Computed values

[r2SCAN meta-GGA] HfBeB (P-6m2, #187): magnitude of the Be quadrupole coupling constant = 0.254 MHz, Be NQR frequency ν_NQR (highest line) = 0.127 MHz, main component V_zz of the EFG tensor at B = 0.34 ×10²¹ V/m², η of the EFG at B = 0.00, magnitude of the B quadrupole coupling constant = 0.336 MHz, B NQR frequency ν_NQR (highest line) = 0.168 MHz
[r2SCAN meta-GGA] MgZrZnIn (Pmmm): magnitude of the Zr quadrupole coupling constant = 7.23 MHz, Zr NQR frequency ν_NQR (highest line) = 1.98 MHz, main component V_zz of the EFG tensor at Zn = 5.27 ×10²¹ V/m², η of the EFG at Zn = 0.63, magnitude of the Zn quadrupole coupling constant = 15.5 MHz, Zn NQR frequency ν_NQR (highest line) = 4.37 MHz
[r2SCAN meta-GGA] TbAsS (Pnma, #62): magnitude of the S quadrupole coupling constant = 4.33 MHz, S NQR frequency ν_NQR (highest line) = 2.18 MHz
[r²SCAN+rVV10] Na3Bi3US8 (R-3m): magnitude of the Bi quadrupole coupling constant = 60.8 MHz, Bi NQR frequency ν_NQR (highest line) = 9.81 MHz
[r2SCAN meta-GGA] KBa3TaO6 (R-3c): magnitude of the Ba quadrupole coupling constant = 96.1 MHz, Ba NQR frequency ν_NQR (highest line) = 48.1 MHz, main component V_zz of the EFG tensor at Ta = 3.39 ×10²¹ V/m², η of the EFG at Ta = 0.00, magnitude of the Ta quadrupole coupling constant = 260 MHz, Ta NQR frequency ν_NQR (highest line) = 55.7 MHz
[r2SCAN meta-GGA] ordered Hf0.5Zr0.5B2 (P6/mmm, #191): magnitude of the Zr quadrupole coupling constant = 17.6 MHz, Zr NQR frequency ν_NQR (highest line) = 5.27 MHz, main component V_zz of the EFG tensor at B = 0.08 ×10²¹ V/m², η of the EFG at B = 0.00, magnitude of the B quadrupole coupling constant = 0.075 MHz, B NQR frequency ν_NQR (highest line) = 0.037 MHz
[r2SCAN meta-GGA] Cu2GeTe2S (Imm2, #44): magnitude of the Ge quadrupole coupling constant = 32.2 MHz, Ge NQR frequency ν_NQR (highest line) = 4.92 MHz, main component V_zz of the EFG tensor at Te = 43.4 ×10²¹ V/m², η of the EFG at Te = 0.02, main component V_zz of the EFG tensor at S = 13.1 ×10²¹ V/m², η of the EFG at S = 0.48
[r²SCAN+rVV10] Na2Mg2BiAs (P4mm): magnitude of the Bi quadrupole coupling constant = 188 MHz, Bi NQR frequency ν_NQR (highest line) = 31.3 MHz, main component V_zz of the EFG tensor at As = -2.66 ×10²¹ V/m², η of the EFG at As = 0.00, magnitude of the As quadrupole coupling constant = 20.0 MHz, As NQR frequency ν_NQR (highest line) = 9.99 MHz
[r2SCAN meta-GGA] SrMgCuGa2 (Imm2, #44): magnitude of the Mg quadrupole coupling constant = 1.26 MHz, Mg NQR frequency ν_NQR (highest line) = 0.367 MHz, main component V_zz of the EFG tensor at Cu = 3.20 ×10²¹ V/m², η of the EFG at Cu = 0.18, magnitude of the Cu quadrupole coupling constant = 17.0 MHz, Cu NQR frequency ν_NQR (highest line) = 8.56 MHz
[r2SCAN meta-GGA] Ca2RhSnGe (C2/m): magnitude of the Ge quadrupole coupling constant = 35.8 MHz, Ge NQR frequency ν_NQR (highest line) = 5.90 MHz
[r2SCAN meta-GGA] Cu2ScAlO4 (P-3m1, #164): magnitude of the Sc quadrupole coupling constant = 7.12 MHz, Sc NQR frequency ν_NQR (highest line) = 1.53 MHz, main component V_zz of the EFG tensor at Al = 1.69 ×10²¹ V/m², η of the EFG at Al = 0.00, magnitude of the Al quadrupole coupling constant = 5.99 MHz, Al NQR frequency ν_NQR (highest line) = 1.80 MHz
[r2SCAN meta-GGA] Sr2MgIr2Ga (Ibam, #72): magnitude of the Mg quadrupole coupling constant = 1.26 MHz, Mg NQR frequency ν_NQR (highest line) = 0.371 MHz, main component V_zz of the EFG tensor at Ga = -0.89 ×10²¹ V/m², η of the EFG at Ga = 0.70, magnitude of the Ga quadrupole coupling constant = 3.70 MHz, Ga NQR frequency ν_NQR (highest line) = 1.99 MHz
[r2SCAN meta-GGA] Ti2VSi6 (C222): magnitude of the V quadrupole coupling constant = 1.83 MHz, V NQR frequency ν_NQR (highest line) = 0.388 MHz
[r2SCAN meta-GGA] K8ZnTl10 (P4/nnc, #126): magnitude of the Zn quadrupole coupling constant = 0.017 MHz, Zn NQR frequency ν_NQR (highest line) = 0.005 MHz
[r2SCAN meta-GGA] Ba2AcSbO6 (R-3, #148): magnitude of the O quadrupole coupling constant = 3.84 MHz, O NQR frequency ν_NQR (highest line) = 1.14 MHz
[r²SCAN+rVV10] Ba(H2PO2)2 (Ccce, #68): magnitude of the O quadrupole coupling constant = 4.81 MHz, O NQR frequency ν_NQR (highest line) = 1.44 MHz
[r²SCAN+rVV10] RbGdCl4 (P2/c, #13): magnitude of the Gd quadrupole coupling constant = 284 MHz, Gd NQR frequency ν_NQR (highest line) = 159 MHz
[r2SCAN meta-GGA] K2Pb(OH)6 (R-3): magnitude of the H quadrupole coupling constant = 0.246 MHz, H NQR frequency ν_NQR (highest line) = 0.188 MHz
[r2SCAN meta-GGA] Ba4RuRe2O12 (R-3m, #166): magnitude of the Re quadrupole coupling constant = 104 MHz, Re NQR frequency ν_NQR (highest line) = 31.3 MHz
[r2SCAN meta-GGA] SrPdAgZn (R3m, #160): magnitude of the Zn quadrupole coupling constant = 20.8 MHz, Zn NQR frequency ν_NQR (highest line) = 6.23 MHz
[r²SCAN+U+rVV10] Rb2CuBr2Cl2 (Cmce, #64): magnitude of the Cu quadrupole coupling constant = 60.2 MHz, Cu NQR frequency ν_NQR (highest line) = 30.1 MHz, main component V_zz of the EFG tensor at Br = 25.3 ×10²¹ V/m², η of the EFG at Br = 0.15, magnitude of the Br quadrupole coupling constant = 189 MHz, Br NQR frequency ν_NQR (highest line) = 94.7 MHz
[r²SCAN+rVV10] Hg3InAsSCl4 (P6_3mc, #186): magnitude of the As quadrupole coupling constant = 34.3 MHz, As NQR frequency ν_NQR (highest line) = 17.2 MHz, main component V_zz of the EFG tensor at S = -5.91 ×10²¹ V/m², η of the EFG at S = 0.00, magnitude of the S quadrupole coupling constant = 9.92 MHz, S NQR frequency ν_NQR (highest line) = 4.96 MHz
[r2SCAN meta-GGA] K2CoPt2S4 (C2/m, #12): magnitude of the Co quadrupole coupling constant = 103 MHz, Co NQR frequency ν_NQR (highest line) = 21.5 MHz, main component V_zz of the EFG tensor at S = 6.21 ×10²¹ V/m², η of the EFG at S = 0.95, magnitude of the S quadrupole coupling constant = 10.4 MHz, S NQR frequency ν_NQR (highest line) = 5.95 MHz
[r2SCAN meta-GGA] ScMg2Au6 (C2/c, #15): magnitude of the Mg quadrupole coupling constant = 1.52 MHz, Mg NQR frequency ν_NQR (highest line) = 0.408 MHz